{"compound": "Sn2GeSi5", "space_group": "P3m1, trigonal", "system": "biaxial ε_∥ = +0.8%, (0001) plane", "method": "PET-OMat-S (machine-learned potential)", "minimum optical phonon frequency ω_min at the Γ point (imaginary modes negative) [cm^-1]": 45.21}
{"compound": "Ag2CdZrS4", "space_group": "I-42m, tetragonal", "method": "PET-MAD-S 1.6+D3(BJ) (machine-learned potential)", "compression modulus [GPa]": 61}
{"compound": "WTlOIBr3", "space_group": "Cm, monoclinic", "method": "r²SCAN+rVV10", "near-Fermi-level density of states (DOS, window half-width ≈ 0.4 eV) [states/eV per atom]": 0.548, "frequency of the highest optical mode at Γ in the computed cell [cm^-1]": 435.2, "formation energy referenced to the C2/m phases of WTlOBr4 and WTlOI4 [meV/atom]": -0.640}
{"compound": "Ca4AsSeSCl", "space_group": "I-4m2, tetragonal", "system": "+0.5% uniaxial strain parallel to [100]", "method": "PBEsol", "remark": "doubtful", "mean high-frequency relative permittivity": 6.169, "isotropically averaged refractive index n(λ → ∞)": 2.484}
{"compound": "LiTlCl2", "space_group": "Cmcm, orthorhombic", "system": "biaxial ε_∥ = -3%, (010) plane", "method": "r²SCAN", "remark": "without LO-TO splitting", "highest-frequency Γ mode without LO–TO splitting [cm^-1]": 393}
{"compound": "Pd4Ni", "space_group": "I4/mmm", "system": "-2% uniaxial strain along [110]", "method": "HSE06", "calculated E_g [eV]": 0.00}
{"compound": "W3Rh5", "space_group": "Amm2, orthorhombic", "system": "at p = 3 GPa", "method": "PBEsol", "remark": "without LO-TO splitting", "highest-frequency Γ mode without LO–TO splitting [cm^-1]": 254}
{"compound": "H6S2IBr", "space_group": "R3m", "method": "r²SCAN+D3(BJ)", "remark": "doubtful: it relaxed to a cell whose proportions differ from the given one's by over 8%", "V/N [A^3/atom]": 16.6}
{"compound": "BaPtZnAl2", "space_group": "I4mm, tetragonal", "method": "PBEsol", "calculated E_g [eV]": 0.00}
{"compound": "Sr2SnF8", "space_group": "C2/m, monoclinic", "method": "PBEsol", "minimum optical phonon frequency ω_min at the Γ point (imaginary modes negative) [cm^-1]": 90.46, "mean high-frequency relative permittivity": 2.236, "isotropically averaged refractive index n(λ → ∞)": 1.495}
{"compound": "Sr2ScTaO6", "space_group": "P4/mmm", "method": "TASK", "electron effective mass m* [m_e]": 0.67}
{"compound": "CdZnSi2P4", "space_group": "I-4, tetragonal", "method": "HSE06", "unit-cell edge length a [Å]": 5.541, "c-axis length [Å]": 10.51, "density [g/cc]": 3.684, "⟨d_NN⟩ [Å]": 2.307, "mean P–neighbor distance (4 nearest neighbors) [Å]": 2.364}
{"compound": "ZrTiSe2Te2", "space_group": "P3m1, trigonal", "system": "+0.5% uniaxial strain parallel to [11-20]", "method": "OFR2", "near-Fermi-level density of states (DOS, window half-width ≈ 0.2 eV) [states/eV per atom]": 0.307}
{"compound": "Co2AlSi", "space_group": "Fm-3m, cubic", "method": "r²SCAN", "net magnetization [μ_B/atom]": 0.31}
{"compound": "rubidium dibromoiodide", "space_group": "P63/mmc, hexagonal", "system": "lattice fixed to that of KIBr2", "method": "DD-RSH-CAM", "calculated E_g [eV]": 4.58}
{"compound": "TiSi2C3", "space_group": "P3m1, trigonal", "method": "r²SCAN", "minimum optical phonon frequency ω_min at the Γ point (imaginary modes negative) [cm^-1]": 141.8}